Simulation summary

Within band alignment (HSE06, as a correction to r2SCAN), the (010) surface of GeNb2Mo4S12 [Pnnm] (against: TiO2) is found to have a conduction-band discontinuity ΔE_c with respect to rutile TiO2 (HSE06) of 0.82 eV, a HSE06 hole injection barrier from rutile TiO2 of -3.02 eV and a lowest energy barrier for charge injection from rutile-phase TiO2 with the HSE06 hybrid functional of -3.02 eV.